According to rev-vdW-DF2//r²SCAN+rVV10, the reaction [C2F3O2]* + MoO2Cl2 → Cl* + [C2F3O2]MoO2Cl at a full inhibitor layer of CF3COOH (bound by CF3COOH + OH* → C2O2F3* + H2O; 3.4 per nm²) on amorphous SiO₂ with 4.1×10¹⁴ OH/cm² (1.45 nm² cell) (remark: not checked against measurements; one patch of a glass that a learned potential made; the slab has a lower form) has a TS energy relative to separated reactants of 1.46 eV, an ETS − EIS, with the adsorbed state as initial state (IS) of 1.80 eV, an energy change of reaction from isolated reactants to adsorbed products of 0.16 eV and a reaction energy from the separated reactants to the separated products of 0.56 eV.
According to HISS, Li on Ga's site in β-Ga2O3 (C2/m) (on the Ga site with 4 O neighbours at a mean 1.84 Å, net spin 2 μB at charge 0 and 1 μB at charge -1) (remark: such values missed their lab check) has an emission FWHM at 0 K for electron capture in charge state 0 of 0.62 eV.
According to rev-vdW-DF2, 1,3-CHD/Rh(211) (chd: 1,3-cyclohexadiene) has a change in zero-point energy upon adsorption of 0.01 eV, a Bader charge on the adsorbate (net) of -0.05 e, a work function shift on adsorption at 1 adsorbate per 1.07 nm² of -0.76 eV and an ω_max of the adsorbate (harmonic) of 3065 cm-1.
At the DFT-PBEsol level, polar o-ZrO₂ with 6.25% of the cations replaced by Y and 1.56% of the O sites left vacant as compensation ((001) film at -2% biaxial strain, one quasi-random Zr30Y2O63 cell, single domain, axis 1 the long one and 3 along the polarization as counted from fluorite) (remark: not checked against measurements) shows a stiffness coefficient C44 of 78 GPa, a stiffness coefficient C55 of 81 GPa and a stiffness coefficient C66 of 121 GPa.
According to transition-state theory on RPBE//r²SCAN+rVV10, the etch step *WBr + *Br → WBr2(g) (the W is an adatom, and takes Br from the terrace) on W(110) with 3.5 Br per nm² on its terrace (1.13 nm² cell) (remark: not checked against measurements; a higher saddle may lie on the way; its electronic state is in doubt; the products lie above the transition state) has a log10 of the rate constant for crossing the barrier (in s⁻¹) at 25 °C of 2.4, a log10 of the rate constant for crossing the barrier (in s⁻¹) at 250 °C of 6.9 and a log10 of the rate constant for crossing the barrier (in s⁻¹) at 600 °C of 9.2.
At the PBE0-D3(BJ)//ωB97X-D3(BJ) level, the gas-phase dissociative electron attachment e⁻ + Sb(OEt)3 → Sb(OEt)2⁻ + OEt (remark: not checked against measurements; a structure keeps a stray imaginary mode) shows a thermochemical onset at 0 K of 1.86 eV.
According to r²SCAN+rVV10, two-layer SnS₂ with antiparallel alignment and atomic planes ordered AbC AcB from bottom to top (sites lettered from the bottom, anions in capitals, in an applied vertical field D/ε0, positive upward, atoms held fixed, steps are vacuum above minus below, without the applied field's own drop) (remark: not checked against measurements) has a potential step ΔV under a vertical field of 2 V/nm of 1910.3 mV.
At the ωB97M-V/C-PCM//B3LYP-D4 level, the aqueous oxidation of the In-As bond of In(OH)2(H2O)-AsH2 (a cluster model of InAs) by H2O2 (3 further explicit waters, etchant at 1 mol/L, multistep oxidation) (remark: this method missed its lab check; the change with temperature is unreliable; B3LYP-D4 and ωB97M-V disagree, so the saddle may be misplaced; probably too high, as this functional overestimates saddles with a long O-O bond; the metal has fewer neighbors than in many solids, so may react far more easily than its film; the metal may hold too few waters; ωB97M-V's barriers on metals are below measured ones) shows a log10 k (Eyring, per bond, k in s⁻¹, 80 °C, 1 M etchant) of -7.3.
According to r²SCAN+rVV10, the reaction CoCp(CO)2 → Co(C5H5)(CO)* + CO (CoCp(CO)2 = dicarbonyl(cyclopentadienyl)cobalt) on amorphous Al₂O₃ with 7.2×10¹⁴ OH/cm² (1.11 nm² cell) (remark: not checked against measurements; one patch of a glass that a learned potential made; the slab has a lower form) has an energy change of reaction from isolated reactants to adsorbed products of 0.49 eV, a reaction energy from the separated reactants to the separated products of 0.74 eV and an energy required to desorb the gaseous product of 0.25 eV.
At the r²SCAN+rVV10 level, a W atom (in F4HOW; bonded to 4 F and O, and to 2 O of the surface) of the adsorbed product of the step O-WF5* + H2O → O-WF4(OH)* + HF (earlier: WF6 binds at O-H and loses F as HF) on a-InGaZnO₄ with OH coverage of 6.9 nm⁻² (coverage 0.86 per nm²) (remark: one small patch, and a learned potential made the glass; the surface is metastable, as it has a lower form; the product may have lower forms) shows a d_min(W–F) of 1.89 Å, a max. W-F bond distance of 1.93 Å, an internuclear distance of the tungsten-oxygen bond of 2.10 Å, a minimum W–O bond distance to the substrate of 1.80 Å, a longest W–O(surf) bond length of 2.04 Å and a Δz above the uppermost heavy atom of the adsorbate-free surface of 0.0 Å.
According to r²SCAN+rVV10, single Bi adatom on a free-standing pristine 1T-SnS₂ monolayer (remark: this method missed its lab check; may not be converged) has a binding strength at the deepest site, measured from the isolated atom (positive if bound) of 1.13 eV, a saddle-point energy for passing through, measured from the free-atom limit of 2.74 eV, an energy of the Bi atom at its global minimum site, bulk Bi as reference of 1.41 eV and an E_f of the penetration transition state (μ_Bi = bulk Bi) of 5.29 eV.
According to r²SCAN+rVV10, a surface Cu atom (bonded to H and 9 Cu, and to Al of the adsorbate; 0.1 Å above the adsorbate-free surface's top heavy atom; one of 2 alike) beside reacted AlH3(NEtMe2) (split into C4H13AlN (on Cu) and H (on Cu)) on bare Cu(111) (coverage 1.14 per nm²) (remark: other products may be lower) has an internuclear distance of the copper-hydrogen bond of 1.72 Å, a min. Cu-Cu bond distance of 2.51 Å, a Cu-Cu bond length (max) of 2.59 Å and a copper–aluminum bond distance to the adsorbate of 2.45 Å.
According to r²SCAN-D4//ωB97X-D3(BJ), the YCl₃···SiH₄ precursor complex on the gas-phase silylation pathway to Y(SiH₃)Cl₂ + HCl (singlet) (remark: not checked against measurements) has an enthalpy minus the summed enthalpies of the isolated reactants, all at 298 K of -36.7 kJ mol⁻¹.
According to scalar-relativistic r²SCAN, a free pair of neutral helium and xenon atoms (lowest electronic state found, head-on collision, by centre-of-mass energy) (remark: this method missed its lab check on noble gases' repulsion below 80 eV) has a r_min at 1 eV of 2.162 Å, a r_min at 3 eV of 1.814 Å, a r_min at 10 eV of 1.405 Å, a r_min at 30 eV of 1.030 Å, a r_min at 100 eV of 0.717 Å and a r_min at 300 eV of 0.4851 Å.
At the transition-state theory on rev-vdW-DF2//r²SCAN+rVV10 level, the reaction MoCl5 → MoCl4* + Cl* at a full inhibitor layer of acetylacetone (enol) (bound by Hacac → C5H7O2* + ½ H2; 2.5 per nm²) on Ru (0001), bare (1.57 nm² cell, gas at 10 Pa) (remark: not checked against measurements; from a constrained structure, not a true saddle; its electronic state is in doubt; the adsorbed precursor is ionized, so this holds only at about one per cell; the inhibitors move aside, over an unknown barrier; the rate leaves out the wait in a deeper state, so may be far too fast; the top may be a constrained point on the way into the layer; with estimated vibrations) shows an Arrhenius activation energy of the surface reaction starting from the adsorbed state at 400 °C of 0.75 eV and a log10 of the rate constant from the adsorbed state in s⁻¹ at 400 °C of 6.8.
According to ωB97X-D3(BJ), gaseous HfH3Cl (name: chlorotrihydridohafnium) has a central atom–ligand distance d(Hf–H) of 1.844 Å, a hafnium–chlorine distance of 2.320 Å, a ∠Cl–Hf–H of 110 degrees and a θ(H–Hf–H) of 109 degrees.
According to r²SCAN on HSE06 geometries, the C vacancy (V_C) in 4H-silicon carbide (P6₃mc) (4H polytype, charge +1, spin 1/2, on the quasi-cubic site of C, about Cs symmetry, nucleus: Si with 3 C at 1.85 to 1.90 Å, with the most spin) (remark: the isotropic part lacks core polarization) has an A_iso(²⁹Si) of -177 MHz and an axial spin-dipolar term b of the ²⁹Si A-tensor (A∥ = a_iso + 2b) of -21.6 MHz.
According to r²SCAN-D4//PBE0-D3(BJ), the gas-phase reaction SiH3(tBu) → SiH4 + Me2C=CH2 (remark: not checked against measurements) has a HTS − H_reactants at 298 K, single step of 338.8 kJ mol⁻¹.
At the PBE0-D3(BJ)//ωB97X-D3(BJ) level, the gas-phase dissociative ionization e⁻ + InF3(C2H4) → InF2(C2H4) + F⁺ + 2 e⁻ (remark: not checked against measurements) shows a thermochemical onset at 0 K of 21.92 eV.
At the DFT-HSE06 level, Mg on a lattice site (Mg_C) in cubic C (carbon) (Fd-3m) (charge -1, spin 1/2, about C3v symmetry, nucleus: C with 3 C at 1.48 to 1.49 Å and 1 Mg at 1.83 Å, 3.03 Å from the atom with the most spin, mean of 3 alike) shows an isotropic HFCC for ¹³C of 6.88 MHz, a ¹³C anisotropic hyperfine parameter b (A∥ = a + 2b) of 5.54 MHz, a spin density integrated over the atom's Voronoi cell of 0.041 electrons, a s-orbital spin population in the atom's PAW sphere of 0.002 electrons and a net p-electron spin within the atom's projector augmented-wave sphere of 0.028 electrons.
At the r²SCAN + T-matrix level, P on N's site in β-Si3N4 (P63/m) (6h N site, charge +1, 1 unpaired electron) (remark: not checked against measurements; the defect's scattering is probably a little low; a weak resonance can come from the cell's size; leaves out scattering by the defect's spin or reorientation; this method makes the pure crystal's conductivity far too high) shows a resonance frequency for phonon scattering of 2.8 THz.
According to r²SCAN+rVV10//rev-vdW-DF2, cyclo[CH(SiH2)CHCHCHCH] adsorbed on Si-terminated NbSi2(10-12) (remark: the same calculation in rev-vdW-DF2 missed its lab check) has a formation energy referenced to gas-phase SiH₄, CH₄ and H₂ of 4.59 eV.
At the CCSD(T)//PBE0-D3(BJ) level, the gas-phase reaction SeH(NMe2) → SeH2 + MeN=CH2 (remark: not checked against measurements) shows a reaction enthalpy at 298 K of 17.1 kJ mol⁻¹.
According to HSE06 on r²SCAN geometries, an O atom (neighbours Ga at 1.86 Å (which has 4 O), Ga at 1.93 Å (5 O), In at 2.20 Å (4 O); 3.37 Å from the defect) at an O vacancy (charge +1; the missing O was bonded to 2 In and 1 Ga; nearest metals In at 2.0 Å, In at 2.1 Å, Ga at 2.8 Å, Zn at 3.7 Å and Ga at 3.8 Å) in amorphous In-Ga-Zn-O (In:Ga:Zn = 2:1:1) (remark: a learned potential made the glass; this form is never the stable one in HSE06) has a s-orbital spin population in the atom's PAW sphere of 0.005 electrons and an α minus β p-electron population in the atom's PAW sphere of 0.049 electrons.